Computed values

formula	space group	functional	rigidity modulus [GPa]	E [GPa]	Poisson's coefficient ν	volumetric mass density [g/cc]	inverse volume compressibility [GPa]	elastic anisotropy (universal index)	expt.
ZrNiSi2	Cmcm, no. 63	DFT (r2SCAN)	79.8	207	0.30	5.89	169	0.18	-
YCoGe3	Cmmm, no. 65	DFT (r2SCAN)	62.5	158	0.26	6.80	108	0.12	-
HfCoSi3	Cmmm, no. 65	DFT (r2SCAN)	100	251	0.25	7.32	166	0.14	-
MgHg2Cd2Se5	I-4m2, no. 119	r2SCAN+rVV10	14.1	38.9	0.38	6.17	52.9	1.4	-
monoclinic Co4Al13	C2/m, no. 12	DFT (r2SCAN)	73.6	186	0.26	4.09	131	0.20	Co4Al13 (orthorhombic, Pmn21): density = 3.966 g/cm³ (single crystal, X-ray)
Sc6Ru5Zn	Immm	DFT (r2SCAN)	59.9	157	0.31	7.03	138	0.13	-
NdPdAs	P63/mmc, no. 194	DFT (r2SCAN)	43.7	115	0.32	8.39	101	0.18	-
Pd3PtAl3Si	R3, no. 146	DFT (r2SCAN)	72.9	193	0.32	9.07	179	0.09	-
AlNb3(PO4)6	R3, no. 146	DFT (r2SCAN)	46.1	118	0.28	3.09	77.8	1.9	-
Ca2Pt2Zn3Ga	Cm, no. 8	DFT (r2SCAN)	24.3	63.4	0.30	7.98	47.1	2.1	-
Hf2FeP	P21/m	DFT (r2SCAN)	91.3	229	0.25	11.2	155	0.44	-
MgMnSe2	Pna21, no. 33	r2SCAN+rVV10	15.1	41.2	0.37	3.88	52.7	0.12	-